DFT results

Calculations on Mg2HgZnS4 in R3m with r2SCAN yield a formation energy of -1.11 eV/atom.